DFT results

According to HSE06, a Cd-on-Zr substitution in monoclinic ZrO2 (charge -1, spin 1/2, about C1 symmetry, nucleus: Zr with 7 O at 2.06 to 2.29 Å, 2.15 Å from the atom with the most spin) (remark: this charge is never the stable one; the isotropic part lacks core polarization) has an anisotropic component (A∥ − A_iso)/2 of the ⁹¹Zr hyperfine tensor of 0.61 MHz.
At the r²SCAN level, Ru at the Σ7 (321) symmetric tilt boundary with a [-111] tilt axis in fcc rhodium (dopant on Rh site, 1.23 dopant atoms/nm²) shows a nearest-neighbour Ru–Rh spacing (minimum) of 2.46 Å, a Bader-analysis charge state of the ruthenium solute (negative = electrons gained) of 0.24 e and a Δδn (normal expansion, relative to clean GB) of 0.00 Å.
At the ωB97X-D3(BJ) level, the reactant complex of the gas-phase ligand exchange PtH(CH3)(cod) + AlH3 → PtH2(cod) + AlH2(CH3) (singlet; cod: 1,5-cyclooctadiene) shows a separation of the aluminum and carbon atoms between which the reaction forms a bond of 3.21 Å and an Al-C Mayer bond order (bond formed by the reaction) of 0.00.
At the r2SCAN molecular dynamics level, the N primary knock-on atom (PKA) in Ga1 N1 in P6_3mc (wurtzite phase, primary knock-on atom with 4 Ga nearest neighbors, 192-atom simulation cell, T = 0 K, initial velocity along [-1 0.57 0.43 0.55], 33° from the vector to a nearest neighbor, aimed 1.1 Å wide of the Ga atom 1.6 Å ahead) (remark: not checked against measurements; from the kinematics of one head-on collision with a free atom) shows a threshold Xe ion energy for any lasting displacement damage of 47.1 eV and a knock-on threshold Eth (incident electron energy, any stable defect) of 95.7 keV.
According to r2SCAN on r2SCAN+rVV10 geometries, a Sn atom (bonded to 4 O, and to Cu of the surface) of intact adsorbed Sn(OMe)4 on bare Cu(111) (coverage 1.14 per nm²) (remark: partly dissociated, with a bond stretched by over 18%) has a Sn Bader charge (ground state) of 1.71 e, a Sn Bader charge (core-hole state, incl. hole charge) of 1.88 e and a Bader electron gain ΔN of the adsorbate in response to core ionization (overestimates the transferred charge) of 0.77.
At the optB86b-vdW level, a two-layer PtSSe on ZrS2 heterostructure in the AbC CaB stacking, with S-Pt-Se sequence from the bottom in the top layer (anion positions in capital letters, lowest plane first, strained to remove the lattice mismatch) (remark: not checked against measurements; sensitive to the choice of valence shells) shows a stacking energy relative to AbC AbC of 101.39 meV per unit cell and an interlayer separation measured between the facing planes of atoms of 3.499 Å.
At the LAK on r2SCAN geometries level, an O atom (bonded to 1 In, 1 Ga and 1 Zn; 3.15 Å from the defect) at interstitial H (charge -1; as a hydroxyl; nearest metals Zn at 2.4 Å, Zn at 2.5 Å, Ga at 2.9 Å, Ga at 3.2 Å and In at 3.3 Å) in amorphous In-Ga-Zn oxide (In:Ga:Zn = 3:1:2) (remark: such values missed their lab check; a learned potential made the glass; it may ionize in a larger cell; metals trap two of the electrons, and in HSE06 such forms are almost never as stable as charge +1; includes a lasting rearrangement of the glass) shows a C_Q(¹⁷O) of 4.87 MHz.
According to HISS + transition-state theory with r2SCAN prefactors, interstitial hydrogen in amorphous gallium zinc oxide (Ga:Zn = 5:1) (N = 174 atoms, sample 4) (remark: a learned potential made the glass; the activation energy is too high, to judge by measurements) has a log10 D0 (cm²/s), q = +1, 100–400 °C of -1.0.
According to PBEsol on r2SCAN geometries, vacancy-mediated Ga diffusion in N2 Ta1 Ti1 in I4_1/amd (ordered alloy, substitutional on the N site, paired with a N vacancy) (remark: not checked against measurements) has a vacancy–solute binding energy, positive for attraction of 0.77 eV.
At the r2SCAN+rVV10 level, the reaction H2O(g) → O(surface) + H2(g) on O/InP(110) with 16.3 O atoms nm⁻² adsorbed on the originally clean surface (1.47 nm² slab cell) (remark: this method missed its lab check on metals; a rebuilt layer, which a real surface needn't reach) shows a mean energy change of the reaction on going from zero to this coverage of -0.65 eV.
According to RPBE//r2SCAN+rVV10, the reaction 1/2 Br2(g) → Br(surface) on Nb(110) + 6.5 Br/nm² (adsorbed on the bare surface) (0.92 nm² slab cell) (remark: r2SCAN+rVV10 missed its lab check) has a mean energy change of the reaction on going from zero to this coverage of -2.56 eV and an average reaction energy from 4.3 per nm² to this coverage of -2.33 eV.
At the optB88-vdW//rev-vdW-DF2 level, CH3CH2OH on Ru(0001) precovered with C8H12 (1,5-cyclooctadiene) at 1.3 per nm² (1.59 nm² cell, cod: 1,5-cyclooctadiene) (remark: the same calculation in rev-vdW-DF2 missed its lab check on clean surfaces; the clean surface's cell may differ in width; it binds differently on the clean surface) shows an adsorption energy relative to that on the clean surface (positive = destabilized) of 0.11 eV.
At the rev-vdW-DF2 on r2SCAN+rVV10 geometries level, one In atom on free-standing pristine monolayer h-BN, at 2% biaxial tension (remark: the same calculation in r2SCAN+rVV10 missed its lab check) shows an E_ads at the most favorable site, referenced to the isolated atom, positive for binding of 0.30 eV and a relative energy of the permeation transition state (reference: isolated atom) of 8.59 eV.
According to rev-vdW-DF2, the reaction vtms* → Si(CH3)3* + CH2CH* on Al/Cu-terminated θ-CuAl2(101) (vtms: vinyltrimethylsilane, SiC5H12) (remark: not checked against measurements) has a ΔrE for separately adsorbed species of 0.06 eV.
At the HSE06 on r2SCAN geometries level, an O atom (bonded to 1 In and 3 Zn; 3.63 Å from the defect) at interstitial H (charge +1; as a hydroxyl; nearest metals Zn at 2.5 Å, In at 2.6 Å, In at 2.7 Å, Zn at 2.9 Å and In at 3.1 Å) in amorphous phase of In-Ga-Zn-O with 2:1:2 cation stoichiometry (remark: such values missed their lab check; a learned potential made the glass) shows a C_Q(¹⁷O) of -3.79 MHz.
At the ωB97M-V/C-PCM//B3LYP-D4 level, H3PO4-mediated Si–O bond scission in aqueous SiF3-OGa(OH)2(H2O) (a molecular model of gallium silicate) (3 additional explicit water molecules, 1 M etchant, associative mechanism) (remark: this method missed its lab check; in ωB97M-V/SMD it lies below a neighboring minimum, so is no barrier from that side; includes the metal's uptake of water; the metal may hold too few waters; forms with a further bridge, which can be much lower, were left out) shows a ΔG‡ of TS4 measured from the separated reactants at 25 °C (step with 2 H transfers) of -19.5 kJ/mol.